DFT results

GaInSe3 in Cmc21 was studied in SevenNet-0+D3(BJ) (machine-learned potential), where its VRH shear modulus G equals 11.83 GPa, its VRH Young's modulus equals 31.62 GPa, its largest normal-mode wavenumber at the simulation cell's Brillouin-zone center equals 258.0 cm-1 and its Poisson's ratio νH in the Hill approximation equals 0.337. Within HSE06, cubic Ti4Ni3PtGe4 in P-43m is found to have a VRH shear modulus G of 86.51 GPa, a VRH Young's modulus of 221.1 GPa, a TiPtGe–TiNiGe mixing energy (F-43m endmembers as reference) of 19.96 meV per atom, a Poisson's ratio νH in the Hill approximation of 0.278, a longitudinal sound velocity vl (polycrystalline) of 6.053 km s⁻¹ and a transverse sound velocity vt of the polycrystalline aggregate of 3.358 km s⁻¹. Within MACE-MPA-0+D3(BJ) (machine-learned potential), orthorhombic Hf2ZrN2O3 in Amm2 is found to have a VRH shear modulus G of 79.53 GPa, a VRH Young's modulus of 208.4 GPa, a largest normal-mode wavenumber at the simulation cell's Brillouin-zone center of 664.3 cm-1, a Poisson's ratio νH in the Hill approximation of 0.310, a longitudinal sound velocity vl (polycrystalline) of 6.132 km s⁻¹ and a transverse sound velocity vt of the polycrystalline aggregate of 3.215 km s⁻¹. V3Cr in P4/mmm was studied in MACE-MPA-0 (machine-learned potential), where its VRH shear modulus G equals 60.72 GPa, its VRH Young's modulus equals 167.3 GPa, its elastic stiffness constant C11 equals 373.0 GPa, its elastic stiffness constant C12 equals 155.5 GPa, its elastic stiffness constant C13 equals 158.5 GPa and its elastic stiffness constant C33 equals 368.0 GPa. orthorhombic Cs2AgAs in Cmcm was studied in HSE06, where its VRH shear modulus G equals 6.18 GPa, its Poisson's ratio νH in the Hill approximation equals 0.290, its longitudinal sound velocity vl (polycrystalline) equals 2.058 km s⁻¹, its transverse sound velocity vt of the polycrystalline aggregate equals 1.119 km s⁻¹ and its ΘD (elastic) equals 110.8 K. tetragonal RhCu4Zn5 in P4/mmm was studied in MACE-MPA-0 (machine-learned potential), where its VRH shear modulus G equals 42.86 GPa, its VRH Young's modulus equals 115.0 GPa, its elastic stiffness constant C11 equals 141.4 GPa, its elastic stiffness constant C12 equals 113.3 GPa, its elastic stiffness constant C13 equals 109.0 GPa and its elastic stiffness constant C33 equals 140.4 GPa. hexagonal MnRhAs in P63mc was studied in PET-OMat-S (machine-learned potential), where its VRH shear modulus G equals 25.34 GPa, its VRH Young's modulus equals 70.98 GPa, its elastic stiffness constant C11 equals 177.8 GPa, its elastic stiffness constant C12 equals 137.2 GPa, its elastic stiffness constant C13 equals 92.16 GPa and its elastic stiffness constant C33 equals 122.7 GPa. Fe2PdAl2B2 in Cmmm was studied in PET-OMat-S (machine-learned potential), where its VRH shear modulus G equals 89.72 GPa, its VRH Young's modulus equals 231.5 GPa, its Poisson's ratio νH in the Hill approximation equals 0.290, its longitudinal sound velocity vl (polycrystalline) equals 6.793 km s⁻¹, its transverse sound velocity vt of the polycrystalline aggregate equals 3.692 km s⁻¹ and its ΘD (elastic) equals 558.5 K. Within MACE-MPA-0 (machine-learned potential), tetragonal TaMo5Mn2Ru4 in I4mm is found to have a VRH shear modulus G of 61.24 GPa, a VRH Young's modulus of 167.7 GPa, a largest normal-mode wavenumber at the simulation cell's Brillouin-zone center of 208.8 cm-1, a Poisson's ratio νH in the Hill approximation of 0.369, a longitudinal sound velocity vl (polycrystalline) of 5.136 km s⁻¹ and a transverse sound velocity vt of the polycrystalline aggregate of 2.339 km s⁻¹. Within SevenNet-0 (machine-learned potential), Zr4GaSi in P4/mcc is found to have a VRH shear modulus G of 31.37 GPa, a VRH Young's modulus of 85.88 GPa, an elastic stiffness constant C11 of 136.7 GPa, an elastic stiffness constant C12 of 87.72 GPa, an elastic stiffness constant C13 of 97.02 GPa and an elastic stiffness constant C33 of 149.4 GPa. tetragonal NbAu2Ag in P4/mmm was studied in PET-OMat-S (machine-learned potential), where its VRH shear modulus G equals 40.65 GPa, its VRH Young's modulus equals 110.8 GPa, its elastic stiffness constant C11 equals 200.3 GPa, its elastic stiffness constant C12 equals 87.67 GPa, its elastic stiffness constant C13 equals 111.2 GPa and its elastic stiffness constant C33 equals 188.2 GPa. Ba2HgSbBi in Cmc21 was studied in GGA-PBEsol, where its VRH shear modulus G equals 14.95 GPa, its VRH Young's modulus equals 38.45 GPa, its Poisson's ratio νH in the Hill approximation equals 0.286, its longitudinal sound velocity vl (polycrystalline) equals 2.635 km s⁻¹, its transverse sound velocity vt of the polycrystalline aggregate equals 1.442 km s⁻¹ and its ΘD (elastic) equals 143.4 K.